When the reaction GeH2C4H9* → GeH3* + CH2C(CH3)2(g) (β-hydride elimination; the group's β H atom goes to the Ge atom that bore the alkyl) at the two atoms of one dimer (Ge-GeH2C4H9 and Ge-H) on otherwise H-covered Si(001)-2×1, with its top layer of Ge (cell area 2.36 nm²) is calculated with r2SCAN+rVV10, the d(H–Ge) of the new bond in the product is 1.53 angstrom.